With r²SCAN+rVV10, we obtain for Sn(NMe2)4 adsorbed on α-quartz SiO2(0001) with 9.7 geminal silanols per nm² (adsorbed without dissociation, 0.70/nm²) (remark: at best metastable, as a reacted form is lower in r2SCAN+rVV10) a surface distortion energy of 0.72 eV, a molecular deformation energy on adsorption of 0.25 eV, an E_int between the deformed adsorbate and surface of -1.98 eV and a non-local dispersion part of the adsorption energy of -0.58 eV.